Calculated properties

gas-phase reaction MoCl5 + Si(NH2)4 → Mo(NHSi(NH2)3)Cl4 + HCl, second reactant: a molecular model of an amino group; surface modeled: silicon nitride by PBE0-D3(BJ)//ωB97X-D3(BJ) (ωB97X-V for some structures) (remark: not checked against measurements; the new group bends back onto the metal, which a surface may not allow) -> molar reaction enthalpy ΔrH at T = 298 K -64.7 kJ mol⁻¹
bare TiN(100) surface, full inhibitor layer of 1,2-ethanedithiol (bound by ethanedithiol → C2H5S2* + ½ H2), 1.78 nm² periodic slab, molecular surface concentration 3.4 nm⁻² by r²SCAN+rVV10 -> mean surface-adsorbate S-Ti bond length 2.58 Å, mean Bader charge of the largest adsorbed fragment of a molecule -0.60 e, change in the surface-normal dipole moment per cell compared with the uninhibited surface, positive if its positive end is on the vacuum side -0.34 e Å
wurtzite AlN with Zr on 6.25% of the cation sites and compensating vacancies on 2.08% of the cation sites, (0001) film at +1% biaxial strain, one quasi-random Al44Zr3N48 cell by r²SCAN+rVV10 (remark: not checked against measurements) -> ε⊥(0) relative to c at fixed strain 8.51, static dielectric constant along c at fixed strain 11.83
bare NiAl(110) surface, O atom (in C5CrO5; bonded to Cr, and to 2 Al and Ni of the surface) of reacted Cr(CO)6 (split into C5CrO5 (on Al and Ni) and CO (on Ni)), at a coverage of 1.08/nm² by r²SCAN ΔSCF on r²SCAN+rVV10 geometries (remark: its lab check passed, but had no case like this; other products may be lower) -> binding energy of the O 1s photoemission line (zero at the Fermi level, calibrated using one measured line) 530.05 eV
gas-phase dissociative ionization e⁻ + SiF3(dmae) → SiF3⁺ + dmae + 2 e⁻, dmae: 2-dimethylaminoethoxo by PBE0-D3(BJ)//ωB97X-D3(BJ) (remark: not checked against measurements) -> thermodynamic threshold energy at 0 K 14.46 eV
4H-SiC, O substitutional on C adjacent to a C vacancy, 4H polytype, charge +1, spin 1/2, on the hexagonal site of C and the quasi-cubic site of C, about Cs symmetry, nucleus: C with 4 Si at 1.87 to 1.90 Å, 1.87 Å from the atom with the most spin, mean of 2 alike by r²SCAN on HSE06 geometries -> site spin magnetisation (Voronoi-cell integration) 0.054 electrons
gas-phase reaction Sn(OEt)2 → Sn(OH)(OEt) + C2H4 by CCSD(T)//PBE0-D3(BJ) (remark: not checked against measurements) -> Δ‡H at 298 K (one step) 260.8 kJ mol⁻¹
OH-terminated m-ZrO2(-111) (4.5 bridging OH nm⁻²), O atom (bonded to C, and to Zr of the surface; accepting an H bond from O) of intact adsorbed acetylacetone (enol), at a coverage of 0.75/nm² by HSE06 ΔSCF on r²SCAN+rVV10 geometries (remark: its lab check passed, but had no case like this; at best metastable, as a reacted form is lower; a bond of the surface opens) -> O 1s core-level binding energy (CLBE, from the surface's pre-adsorption vacuum level, aligned to one measured peak) 535.92 eV, O 1s chemical shift referenced to the substrate's own O 1s line 1.28 eV
the gas-phase reaction AlH3(AsH3) → AlH3 + AsH3 by a collision-limit estimate on ωB97M-V//PBE0-D3(BJ) (remark: not checked against measurements) -> log10 of the upper-bound first-order rate constant (s⁻¹) in the high-pressure limit at 200 °C 11.4, log10 of the upper-bound first-order rate constant (s⁻¹) in the high-pressure limit at 300 °C 12.2, log10 of the upper-bound first-order rate constant (s⁻¹) in the high-pressure limit at 400 °C 12.7
polar orthorhombic (Pca21) ZrO2 with Gd on 12.5% of the cation sites and Ta on 12.5% of the cation sites, stress-free, one quasi-random Zr24Gd4Ta4O64 cell, uniform polarization reversal with the polar and spacer layers swapping roles by r²SCAN+rVV10 (remark: not checked against measurements) -> switching barrier Eb 25.3 meV per formula unit, ΔE between final and initial polarization states, E_final − E_initial, with dopants kept on their original sites -9.0 meV per formula unit, c-axis spontaneous polarization, half the polarization change on switching 52.0 μC/cm2
amorphous In-Ga-O with In:Ga = 1:1, O atom (bonded to 4 In; 3.00 Å from the defect) at interstitial H (charge -1; as H on metal; nearest metals In at 1.9 Å, In at 2.3 Å, In at 2.7 Å, In at 3.2 Å and Ga at 3.4 Å) by r2SCAN (remark: not checked against measurements; a learned potential made the glass; usually not the lowest form at this charge; without the cell's charged background, about 0.2 eV higher per unit of positive charge; with the core hole its sign may differ) -> initial-state O 1s core-level binding energy shift relative to the O average in the defect-free film 0.03 eV, initial-state contribution to the O 1s binding energy shift, referenced to the same atom with no defect present -0.14 eV
the aqueous cleavage of the Si-Si bond of Si(SiH3)F2-SiH3 (a cluster model of silicon) by H3PO4, 3 further explicit waters, etchant at 1 mol/L, associative path by LC-ωPBE-D3(BJ)/SMD//B3LYP-D4 (remark: this method missed its lab check) -> Gibbs free energy of activation ΔG‡ at 25 °C for the greatest climb from the reactants or any previously reached minimum 103.0 kJ mol⁻¹, log10(k_Eyring/s⁻¹) per bond at 25 °C with 1 mol/L etchant -5.3